DFT results

SrGe2 (P-3m1) by r2SCAN+rVV10 → net spin moment 0.00 μB per atom
ScCaTe2 (P63/mmc, hexagonal) by r2SCAN+rVV10 → ΔE_f -1.51 eV/atom